DFT results

monoclinic Hg3CdTeSe3 (space group No. 8) by PET-OMat-S (machine-learned potential) -> S-wave velocity of the polycrystalline material 1.432 km s⁻¹, Debye temperature derived from elastic moduli 150.6 K
orthorhombic Ca3MgSr2Ba6 (space group No. 44) by PBEsol -> S-wave velocity of the polycrystalline material 1.345 km s⁻¹, Debye temperature derived from elastic moduli 122.7 K